First-principles data

According to r2SCAN, orthorhombic Pt₄VTa (No. 47) has a ΔHf of -0.70 eV per atom. At the r2SCAN level, Hf3Ti2NbN6 (Cm) shows a ΔHf of -1.78 eV per atom.